DFT results

* Y3IrAl3SnGe (P3), neutral iridium on the aluminum site (Ir_Al), 27-site supercell: r2SCAN meta-GGA density of electronic states g(E) within roughly 0.4 eV on either side of the Fermi level 0.313 states/eV per atom
* VMo2CrN4 (P3m1), neutral vanadium monovacancy (v_V), 32-site supercell: DFT (PBEsol) density of electronic states g(E) within roughly 0.4 eV on either side of the Fermi level 0.513 states/eV per atom, spin polarization around the Fermi energy 3.55 %, total spin moment per cell 0.698 μB, maximum local spin moment 1.338 μB
* Sr4PdZn3 (Pmm2), neutral Sr vacancy (next to 4 Pd, 6 Sr and 3 Zn), 32-atom cell: vdW-DF-C09 density of electronic states g(E) within roughly 0.4 eV on either side of the Fermi level 0.622 states/eV per atom
* Ag4GaSn (C2/m), neutral silver interstitial (Ag_i), 24-site supercell: r2SCAN meta-GGA density of electronic states g(E) within roughly 0.4 eV on either side of the Fermi level 0.271 states/eV per atom
* Ru6CoCuAl8 (P4/mmm): HSE06 hybrid DFT density of electronic states g(E) within roughly 0.4 eV on either side of the Fermi level 0.326 states/eV per atom
* AuCu3 (P63/mmc), Mn substituting for Cu, 1 in 18: HSE06 hybrid DFT (remark: doubtful) density of electronic states g(E) within roughly 0.4 eV on either side of the Fermi level 0.267 states/eV per atom
* Au4Cu (I4/mmm): r2SCAN+SOC (remark: doubtful) density of electronic states g(E) within roughly 0.4 eV on either side of the Fermi level 0.260 states/eV per atom
* Hf3Co2Ga4 (P-6), tin substitutional on gallium (Sn_Ga) (9-fold site), doped with 8.33% tin: r2SCAN meta-GGA density of electronic states g(E) within roughly 0.4 eV on either side of the Fermi level 0.440 states/eV per atom
* PtAgF6 (R-3), neutral hydrogen interstitial (H_i), 32-site supercell: r2SCAN+SOC density of electronic states g(E) within roughly 0.4 eV on either side of the Fermi level 0.582 states/eV per atom
* Ru4Rh3 (P6_3/m), neutral rhodium on the ruthenium site (Rh_Ru) (next to 5 Rh and 7 Ru), 28-site supercell: r2SCAN meta-GGA density of electronic states g(E) within roughly 0.4 eV on either side of the Fermi level 1.048 states/eV per atom
* Pd4CuAgSn8 (C2/m): TM density of electronic states g(E) within roughly 0.4 eV on either side of the Fermi level 0.376 states/eV per atom
* Y4Hf3 (I4/mmm): DFT (PBEsol) density of electronic states g(E) within roughly 0.4 eV on either side of the Fermi level 1.483 states/eV per atom
* Cr3MnGa2 (P4mm), germanium substitutional on gallium (Ge_Ga) (next to 6 Cr, 4 Ga and 4 Mn), 1/8 substitution: DFT (PBEsol) density of electronic states g(E) within roughly 0.4 eV on either side of the Fermi level 0.797 states/eV per atom
* Ni2Au3CuSn6 (P-3m1), neutral copper on the gold site (Cu_Au) (next to 1 Cu, 1 Ni and 6 Sn), 36-site supercell: BLYP density of electronic states g(E) within roughly 0.4 eV on either side of the Fermi level 0.412 states/eV per atom
* TiCoSi (P-62m), magnesium substitutional on titanium (Mg_Ti), doped with 16.7% magnesium: r2SCAN meta-GGA density of electronic states g(E) within roughly 0.4 eV on either side of the Fermi level 0.603 states/eV per atom
* La2Pt4CuSi3 (C222): N12 density of electronic states g(E) within roughly 0.4 eV on either side of the Fermi level 0.569 states/eV per atom
* α-tin, substitutional hafnium atom (Hf_Sn), 1/32 substitution: HSE06 hybrid DFT density of electronic states g(E) within roughly 0.4 eV on either side of the Fermi level 0.042 states/eV per atom
* Pd4Au (Immm): DFT (PBEsol) density of electronic states g(E) within roughly 0.4 eV on either side of the Fermi level 1.532 states/eV per atom
* Hf3B2Bi (P6_3/mmc), neutral hafnium interstitial (Hf_i), 36-site supercell: HSEsol density of electronic states g(E) within roughly 0.4 eV on either side of the Fermi level 0.333 states/eV per atom
* Fe2CoPd (P4/mmm): r2SCAN meta-GGA density of electronic states g(E) within roughly 0.4 eV on either side of the Fermi level 0.564 states/eV per atom, spin polarization around the Fermi energy -58.16 %, maximum local spin moment 3.221 μB
* Nb3WS8 (Cm), V substituting for Nb (site 2 of 3), 1 in 9: MS-PBEl density of electronic states g(E) within roughly 0.4 eV on either side of the Fermi level 0.424 states/eV per atom, spin polarization around the Fermi energy -4.12 %, maximum local spin moment 1.479 μB
* HfTa3C2 (P-3m1), scandium substitutional on hafnium (Sc_Hf), 1/6 substitution: r2SCAN+SOC density of electronic states g(E) within roughly 0.4 eV on either side of the Fermi level 0.492 states/eV per atom
* Ba2VS4 (P2_1/m), niobium substitutional on vanadium (Nb_V), 1/4 substitution: HSE06 hybrid DFT density of electronic states g(E) within roughly 0.4 eV on either side of the Fermi level 0.002 states/eV per atom, total spin moment per cell 4 μB, maximum local spin moment 1.712 μB
* Sr10Si10O (C2/m), neutral silicon monovacancy (V_Si) (6-fold site), 42-site supercell: r2SCAN+D4+SOC density of electronic states g(E) within roughly 0.4 eV on either side of the Fermi level 0.279 states/eV per atom